DFT results

We ran rev-vdW-DF2 on the reaction SiHCl2* → SiCl2* + H* on Si-terminated ZrSi2(021) (axes c < a < b) (remark: this method missed its lab check; the barrier may be too low, as DFT didn't follow the whole path) and found that its intrinsic activation energy of the surface step, from the adsorbed reactant is 0.43 eV.
We ran DFT-r2SCAN on the Ru_Cu–S_Cu defect pair in copper (Cu) (Fm-3m) (supercell with 108 lattice sites) (remark: this method missed its lab check on indium's pairs in Cu and Ag) and found that its maximum binding energy among the configurations examined (attraction positive) is 0.193 eV.
When the reaction SiH2CH2CHCH2* → CH2CHCH2* + SiH2* on Si-terminated CoSi2(111) is calculated with rev-vdW-DF2 (remark: not checked against measurements), the reaction energy with each species adsorbed separately is -0.01 eV.
We ran DFT-HSE06 on HfPdGa (P-62c) (DFT-r2SCAN optimised crystal structure) and found that its ρ₀λ product along a (constant mean free path approximation) is 107 ×10⁻¹⁶ Ω m², its resistivity–mean free path product for transport along c, constant-λ approximation is 21.1 ×10⁻¹⁶ Ω m² and its resistivity scaling figure of merit ρλ (constant-λ approximation, from orientation-averaged σ) is 45.3 ×10⁻¹⁶ Ω m².
When Ca3Ga5 (Cmcm) (r2SCAN structure, axes a < b < c) is calculated with DFT-r2SCAN, the areal ballistic conductance for transport normal to the (001) plane is 0.185 ×10¹⁵ S/m², the areal ballistic conductance for transport normal to the (100) plane is 0.337 ×10¹⁵ S/m², the areal ballistic conductance for transport normal to the (010) plane is 0.152 ×10¹⁵ S/m², the areal ballistic conductance for transport normal to the (110) plane is 0.315 ×10¹⁵ S/m², the areal ballistic conductance for transport normal to the (101) plane is 0.328 ×10¹⁵ S/m² and the areal ballistic conductance for transport normal to the (011) plane is 0.166 ×10¹⁵ S/m².
When Rh(111) with adsorbed BF3 and no other surface species or termination layer (undissociated, 1.01 molecules/nm²) is calculated with r2SCAN+rVV10, the deformation energy of the surface is 0.00 eV, the deformation energy of the adsorbate is 0.02 eV, the adsorbate-slab interaction energy, excluding deformation energies is -0.38 eV, the nonlocal correlation contribution to the adsorption energy (dispersion) is -0.22 eV, the adsorption-induced change in zero-point energy is 0.00 eV and the maximum harmonic frequency of the adsorbate is 1416 cm⁻¹.
We ran r2SCAN+rVV10 + transition-state theory with a kT/h prefactor on Si dangling bond back-bonded to two N and one O near the Si4O5N2/Si(001) interface (4.1 Å into the amorphous Si4O5N2 from interface 1, total charge 0, reaction: Si-Cl + H2O → Si-OH + HCl) (remark: one path at one site in one model; an end point may not be fully relaxed; not checked against measurements) and found that its decadic logarithm of the ZPVE-corrected rate constant of the reverse reaction in s⁻¹ at 125 °C is 2.3 and its decadic logarithm of the ZPVE-corrected rate constant of the reverse reaction in s⁻¹ at 400 °C is 6.9.
When a substitutional nitrogen impurity (N_O) in amorphous In-Ga-Zn-O of composition In:Ga:Zn = 3:1:2 (at an O site with original bond lengths of 1.93 and 1.94 Å (Zn–O) and 2.05 Å (In–O), E_F at the CBM, relative to ½N2 and ½O2) is calculated with DFT-r2SCAN (remark: a learned potential made the glass; not checked against measurements, and a related check on crystals missed; one site in one model), the charged-state formation energy (q = +1) is 5.27 eV and the charged-state formation energy (q = -1) is 4.41 eV.
When the reaction Al(C2H5)3Br* + ScBr2* → Al(C2H5)2Br* + Sc(C2H5)Br2* on Al/Sc-terminated Al3Sc(111) is calculated with RPBE//rev-vdW-DF2 (remark: this method puts whole depositions too far uphill), the reaction energy with each species adsorbed separately is -0.47 eV.
When an isolated Ru adatom on 1 ML pseudomorphic Al/Ru(0001) is calculated with transition-state theory on RPBE with r2SCAN+rVV10's prefactor (remark: not checked against measurements; the added element's arrangement is assumed), the jump rate per path along the easiest diffusion direction at 25 °C is 7.5e+06 s⁻¹, the jump rate per path along the easiest diffusion direction at 100 °C is 1e+08 s⁻¹, the jump rate per path along the easiest diffusion direction at 250 °C is 1.9e+09 s⁻¹ and the jump rate per path along the easiest diffusion direction at 400 °C is 1e+10 s⁻¹.
When Ba-doped tetragonal (P42/nmc) ZrO2 with Ba on 3.12% of cation sites and compensating vacancies on 1.56% of O sites (ε_xx = ε_yy = -2% referred to the polar phase's (111) plane, this phase's own lowest-energy orientation, one SQS realization, Zr31BaO63) is calculated with HSE06 on r2SCAN+rVV10 geometries (remark: not checked against measurements; the tetragonal cell is distorted, and is tetragonal only on average), the ΔE_HOMO relative to the polar Pca2_1 film, aligned at the anions is -0.10 eV and the lowest unoccupied level relative to that of the polar Pca21 film, aligned at the anions is 0.20 eV.
When single Cu atom on freestanding 1T-HfSe2 monolayer with two Se vacancies at nearest sites on opposite faces (as adsorbed) is calculated with r2SCAN+rVV10 (remark: this method missed its lab check), the atom-to-midplane distance of the sheet is 0.98 Å.
When RuO4 adsorbed on a full inhibitor layer of 2,2,6,6-tetramethyl-3,5-heptanedione (enol) (bound by Hthd + OH* → C11H19O2* + H2O; 1.4 per nm²), less one molecule per cell, on a-SiO2 with an OH site density of 4.1 sites/nm² (1.45 nm² slab cell, gas phase at 10 Pa) is calculated with transition-state theory on r2SCAN+rVV10 (remark: not checked against measurements; one patch of a glass that a learned potential made; the slab has a lower form; with estimated vibrations), the log10 of the equilibrium fractional coverage by the intact molecule at 250 °C, ignoring reactions is -6.4.
We ran DFT-HSE06 on Se-site N (N_{Se}) in monoclinic arsenic triselenide (P21/c) (4e site, 2 × As at avg. 2.41 Å, all Δμ = 0 vs. the pure elements) (remark: not checked against measurements) and found that its formation energy ΔE_f with the Fermi level at the center of the bandgap is 1.83 eV, its thermodynamically stable charge state at E_F = E_VBM + E_g/2 is -1 e, its formation energy at the VBM for charge state +1 is 1.66 eV and its formation energy at the VBM for charge state -1 is 2.86 eV.
We ran PBE0-D3(BJ) on the gas-phase reaction Ru(Me-amd)3 + H2O → Ru(OH)(Me-amd)2 + HMe-amd (Me-amd: N,N'-dimethylacetamidinato) (remark: not checked against measurements; the saddle lies below the separated products; the barrier from the reactants' complex may be much higher) and found that its enthalpy of activation at 298 K (one step, relative to separated reactants) is 23.2 kJ/mol and its activation entropy ΔS‡ at 298 K and 1 bar, elementary step, referenced to the isolated reactants is -162 J/(mol K).
We ran transition-state theory on r2SCAN+rVV10 on the reaction [C4H10O3P]H* + HfCp2Me2 → [C4H10O3P]Hf(C5H5)2Me* + CH4 (HfCp2Me2 = bis(cyclopentadienyl)dimethylhafnium) at a full inhibitor layer of butylphosphonic acid (bound by BuPO3H2 → PC4H10O3* + ½ H2; 5.4 per nm²) on bare W(110) (1.48 nm² cell, gas at 10 Pa) (remark: not checked against measurements; from a constrained structure, not a true saddle; the final products' energy is unknown; with estimated vibrations) and found that its log10(net TOF / s⁻¹) at 150 °C, without competing reactions is -53.0, its log10(net TOF / s⁻¹) at 250 °C, without competing reactions is -43.7 and its log10(net TOF / s⁻¹) at 350 °C, without competing reactions is -37.3.
When magnesium plumbide (Mg2Pb) (Pnma) (at the r2SCAN equilibrium geometry, lattice constants ordered b < a < c) is calculated with LAK, the areal ballistic conductance for transport normal to the (111) plane is 0.316 ×10¹⁵ S/m².
When planar-constrained hexagonal h-AlN with 16.7% of the cations replaced by Zn and 8.33% by Ta (no applied stress, one SQS realization with cell contents Al36Zn8Ta4N48) is calculated with r2SCAN+rVV10, the average QTAIM atomic charge of Al is 2.52 e, the average QTAIM atomic charge of Zn is 1.16 e, the average QTAIM atomic charge of Ta is 2.57 e and the average QTAIM atomic charge of N is -2.30 e.
When the gas-phase dissociation SiHF2Cl → SiF2Cl + H is calculated with B2GP-PLYP-D3(BJ)//ωB97X-D3(BJ) (remark: not checked against measurements), the 0 K bond dissociation energy is 4.05 eV.
When the reaction Si-F + H2 → Si-H + HF of one molecule with one Si-F bond in FSG (SiOF) with 7 at.% F (modeled as Si36F8O68) (for the bond with the lowest-energy transition state found) is calculated with rev-vdW-DF2 on r2SCAN+rVV10 geometries (remark: barely checked against measurements; the glass is a bond-switching model; probably about 0.2 eV too low, to judge by coupled cluster on molecules), the activation energy E_a from the lowest-energy pre-reaction state at the bond is 2.48 eV.
When the copper-containing Σ = 3 (112)[1-10] symmetrical tilt boundary in face-centred cubic Ir (solute in place of Ir, solute density per area 5.52 nm⁻²) is calculated with PBEsol with spin–orbit coupling + Landauer transport (remark: the same calculation in r2SCAN missed its lab check on pure metals' clean boundaries; may not be converged), the ΔRA relative to the clean boundary is 0.265 fΩ m², the area-specific resistance is 0.867 fΩ m², the mean electron reflectance is 62.3 % and the Landauer conductance per unit area is 0.7184 ×10¹⁵ S/m².
We ran PBE0-D3(BJ)//ωB97X-D3(BJ) on the gas-phase reaction HfCpCl3 + cyclo[OSiH2OSiH2] → Hf(OSiH2OSiH2(cyclo[CHCHCHCHCH]))Cl3 (second reactant: a molecular model of a siloxane ring of two Si; surface modeled: silica) (remark: not checked against measurements) and found that its Δ‡H at 298 K (singlet PES, referenced to separated reactants) is 59.2 kJ/mol.
When wurtzite AlN with Mg on 8.33% of the cation sites and Hf on 8.33% of the cation sites ((0001) film at +3% biaxial strain, one quasi-random Al40Mg4Hf4N48 cell) is calculated with DFT-r2SCAN (remark: the same calculation in r2SCAN+rVV10 missed its lab check), the electromechanical coupling factor kt² is 23.8 %.
We ran r2SCAN-D4//PBE0-D3(BJ) on the gas-phase reaction ZrCp(NMe2)3 → ZrCpH(NMe2)2 + MeN=CH2 (remark: not checked against measurements) and found that its enthalpy of activation, ΔH‡, at T = 298 K for one step is 184.5 kJ/mol.